Calculations on C₁₃H₁₁BrO₅ in P1̄ with HSE06 yield a calculated band gap of 3.31 eV.